First-principles data

F occupying the oxygen site in underdense a-InGaZnO4 (ρ = 5.53 g cm⁻³) (at an O site originally bonded to Zn at 1.82 Å, Ga at 1.90 Å, In at 2.21 Å, In at 2.49 Å) was studied in DD-PBE0 (remark: a learned potential made the glass; not checked against measurements; one site in one model), where its reaction energy of filling the O vacancy (negative if favourable) (from ½F2, charge 0 when empty and +1 when filled, Fermi level at the conduction band minimum) equals -3.47 eV and its reaction energy of filling the O vacancy (negative if favourable) (from ½F2, charge +2 when empty and +1 when filled, Fermi level at the conduction band minimum) equals -4.77 eV. The etch step (*Si)3SiF + F(g) → (*Si)2SiF2 + *Si• (F• breaking the Si-Si back bond) on Si(111) capped by a monolayer of H, one on each topmost Si (1.15 nm² cell) was studied in rev-vdW-DF2//r2SCAN+rVV10 (remark: not checked against measurements), where its reaction energy (from the separated reactants to the product) equals -3.65 eV. Within HSE06 on r2SCAN+rVV10 geometries, a vacancy of Pb at the head-to-tail 90° domain wall on (101) in tetragonal PbTiO3 (charge -2, defect at (0, 0, 0) of the non-polar parent's cell, one defect per 89 Å² of wall) (remark: not checked against measurements; the periodic cell distorts the wall's potential step; uncorrected for its images' field, which can attract the wall) is found to have a binding energy to the wall (positive if they attract) of 0.082 eV and a size of its energy difference between the two domains of 0.001 eV. Within r2SCAN-D4//ωB97X-D3(BJ), the gas-phase dissociative electron attachment e⁻ + Mo(PhEt)(CO) → Mo(CO)⁻ + PhEt (PhEt: ethylbenzene) (remark: not checked against measurements; the double hybrid and the other functionals disagree; a ground state's spin is unsure) is found to have a thermochemical threshold energy at 0 K of 1.81 eV.